Task: estimate the r2SCAN+rVV10 with HSE06 band edges result for the Fd-3m TiW (100) [bcc (100)]/Pmc2<sub>1</sub> ScAlN<sub>2</sub> (010) [wurtzite (10-10)] interface (remark: this method failed a lab check: a barrier's change between two metals on one substrate).
Answer: barrier height Φ<sub>Bn</sub> 1.60 eV and barrier height Φ<sub>Bp</sub> 2.61 eV

Task: estimate the r2SCAN result for a film of Ni<sub>2</sub>Si on Si (110), with N segregation.
Answer: specific interfacial energy 0.80 J/m^2

Task: estimate the r2SCAN+rVV10 result for Fm-3m Au(111) on P63/mmc Ho(0001).
Answer: separation work 3.88 J/m^2, d<sub>min</sub> (film–substrate) 2.83 Å and contact potential 1.82 eV

Task: estimate the r2SCAN+rVV10 with HSE06 band edges result for a film of P6<sub>3</sub>mc ZnS (10-10) [4H polytype] on Fm-3m PbSe (111).
Answer: E<sub>v</sub>(ZnS) - E<sub>v</sub>(PbSe) -1.86 eV

Task: estimate the dielectric-dependent PBE0 result for amorphous ZrO<sub>2</sub>/InGaAs<sub>2</sub> (remark: a learned potential made the glass; this method failed its lab check).
Answer: calculated band-gap energy of the gate insulator 5.448 eV

Task: estimate the r2SCAN+rVV10 result for R-3m CdCN<sub>2</sub> (01-12) with a R-3m GeSb<sub>2</sub>Te<sub>4</sub> (0001) overlayer.
Answer: separation work 0.39 J/m^2, d<sub>min</sub> (film–substrate) 3.18 Å and interfacial dipole energy -0.25 eV

Task: estimate the r2SCAN result for a film of CuAl on AlN (0001).
Answer: specific interfacial energy 1.96 J/m^2

Q: What does r2SCAN+rVV10 give for P4<sub>2</sub>/mnm MgF<sub>2</sub> (101) with a P-62m Pd<sub>2</sub>Si (11-21) overlayer (remark: this method failed a lab check: work of separation)?
A: The separation work is 0.45 J/m^2.

Task: estimate the r2SCAN result for crystalline ScZrC<sub>2</sub>/amorphous Al<sub>2</sub>O<sub>3</sub> (remark: a learned potential made the glass).
Answer: metal work function after separation from the dielectric 4.277 eV and unrelaxed W<sub>sep</sub> 3.759 J/m^2

Q: What does r2SCAN+rVV10 give for Ibam SiSe<sub>2</sub> (100) with a Pmmn CuTe (001) overlayer?
A: The d<sub>min</sub> (film–substrate) is 3.79 Å and the interfacial dipole energy is 0.03 eV.

Q: What does r2SCAN+rVV10 give for Td-WTe<sub>2</sub>/single-layer WSSe (Se side down)?
A: The unrelaxed work of adhesion is 0.272 J/m^2, the sheet-to-surface distance is 3.539 Å, the WF of the contact is 4.487 eV and the vacuum level shift on adding the 2D layer is 0.749 eV.

Task: estimate the a dielectric-dependent hybrid with spin–orbit coupling result for the β-Ga<sub>2</sub>O<sub>3</sub>–β-Al<sub>1.5</sub>In<sub>0.5</sub>O<sub>3</sub> heterointerface (substrate: β-Al<sub>0.75</sub>In<sub>0.25</sub>GaO<sub>3</sub>(010)).
Answer: E<sub>c</sub>(β-Al<sub>1.5</sub>In<sub>0.5</sub>O<sub>3</sub>) - E<sub>c</sub>(β-Ga<sub>2</sub>O<sub>3</sub>) 0.811 eV, calculated bandgap of β-Ga<sub>2</sub>O<sub>3</sub> 5.050 eV and calculated bandgap of β-Al<sub>1.5</sub>In<sub>0.5</sub>O<sub>3</sub> 6.098 eV